Calculated properties

a-Zr$_{66}$Si$_{34}$; r2SCAN meta-GGA (remark: a learned potential made the glass); volumetric mass density 5.811 g cm⁻³; average coordination number Z 11.8; average bond length 3.054 angstrom; energy of formation ΔE$_{f}$ -0.555 eV/atom
amorphous Ge36Se64; HSE06 hybrid DFT (remark: a learned potential made the glass); theoretical band gap excluding tail states 2.19 eV
amorphous Zr95Ti5 oxide; r2SCAN with HSE06's shift (remark: a learned potential made the glass); theoretical Tauc gap 4.63 eV; index of refraction at 633 nm 2.234
non-crystalline 61.5ZnO·26.8SnO$_{2}$·11.7Ga$_{2}$O$_{3}$; r2SCAN+rVV10 (remark: a learned potential made the glass); volumetric mass density 5.880 g cm⁻³; Young's modulus 111 GPa; cation coordination number (mean) 4.76; average bond length 1.997 angstrom; energy of formation ΔE$_{f}$ -1.73 eV/atom
non-crystalline (ZrO$_{2}$)$_{0.63}$(HfO$_{2}$)$_{0.37}$; r2SCAN with HSE06's shift (remark: a learned potential made the glass); theoretical Tauc gap 5.08 eV; index of refraction at 633 nm 2.169
non-crystalline Ge$_{21}$Te$_{17.4}$S$_{61.6}$; r2SCAN+D3 (remark: a learned potential made the glass); theoretical band gap excluding tail states 1.84 eV
non-crystalline 67SiO$_{2}$·13.6B$_{2}$O$_{3}$·19.3ZrO$_{2}$; r2SCAN+rVV10 (remark: a learned potential made the glass); volumetric mass density 2.627 g cm⁻³; Young's modulus 55.1 GPa; cation coordination number (mean) 4.01; average bond length 1.674 angstrom; energy of formation ΔE$_{f}$ -2.97 eV/atom
amorphous Al54Si34Y12 oxide; r2SCAN meta-GGA (remark: a learned potential made the glass); theoretical bandgap energy with band tails included 4.41 eV
non-crystalline Sn$_{15}$Sb$_{20}$Se$_{65}$; r2SCAN meta-GGA (remark: a learned potential made the glass); low-frequency dielectric constant 24.7
non-crystalline (ZnO)$_{0.765}$(Ga$_{2}$O$_{3}$)$_{0.191}$(In$_{2}$O$_{3}$)$_{0.043}$; r2SCAN meta-GGA (remark: a learned potential made the glass); low-frequency dielectric constant 12.2
amorphous La60W33Te7 oxide; r2SCAN with HSE06's shift (remark: a learned potential made the glass); theoretical Tauc gap 4.33 eV; index of refraction at 633 nm 1.985
non-crystalline 78.8SnO$_{2}$·15.8In$_{2}$O$_{3}$·5.5Al$_{2}$O$_{3}$; r2SCAN+rVV10 (remark: a learned potential made the glass); volumetric mass density 6.396 g cm⁻³; Young's modulus 119 GPa; cation coordination number (mean) 5.74; average bond length 2.077 angstrom; energy of formation ΔE$_{f}$ -1.86 eV/atom